First-principles data

We ran LAK on r²SCAN geometries on an O atom (bonded to 2 In and 1 Zn; 2.89 Å from the defect) at an O vacancy holding one H (charge -1; as H on metal; the missing O was bonded to 2 In and 1 Ga; nearest metals Ga at 1.6 Å, In at 2.3 Å, Ga at 3.3 Å, In at 3.6 Å and In at 3.7 Å) in InGaZnO₄ (amorphous, low density, 4.75 g/cm³) (remark: such values missed their lab check; a learned potential made the glass; metals trap two of the electrons, and in HSE06 such forms are almost never as stable as charge +1) and found that its quadrupole coupling C_Q of ¹⁷O is 4.64 MHz.